{"formula": "hexagonal InSc3N2", "sg": "P63/mmc", "case": "element: In, at: M", "xc": "r²SCAN, harmonic", "lowest Γ-point optical phonon frequency (r2SCAN, negative if imaginary) [cm⁻¹]": 59, "highest optical phonon frequency at the Gamma point calculated with r2SCAN without LO/TO splitting [cm⁻¹]": 547, "lowest wavenumber of the cell-doubling phonons calculated with r2SCAN (negative if imaginary) [cm⁻¹]": 33, "most negative vibrational frequency with the r2SCAN meta-GGA (0 if all frequencies are real) [cm⁻¹]": 0, "ω_max (r2SCAN) [cm⁻¹]": 559, "mean phonon wavenumber at the r²SCAN level [cm⁻¹]": 303}